Calculated properties

Task: estimate the r2SCAN+rVV10 result for Ti3S2Se3Te (P3m1) (+3.6% shear strain between [11-20] and [1-100]).
Answer: electronic density of states near the Fermi level (within about 0.2 eV) 0.295 states/eV per atom, E$_{strain}$ 4.341 meV per atom and shearing stress (τ) 1.690 GPa

Q: What does r2SCAN give for CoBiTe (Pmn2$_1$)?
A: The cell volume per atom is 22.3 Å³/atom.

Task: estimate the rMS-RPBEl result for Al$_2$O$_3$ (alumina) (R3m) (-1.2% biaxial strain parallel to (10-10)).
Answer: E$_{strain}$ 3.164 meV per atom and mean biaxial stress (tension positive) -4.289 GPa

Task: estimate the r2SCAN result for Ga$_2$AlBSb$_4$ (P-42m).
Answer: mass density 5.275 g cm⁻³, mean NN distance 2.473 angstrom, a 5.948 angstrom, c-axis lattice parameter 5.911 angstrom and mean first-shell distance at the Sb site 2.371 angstrom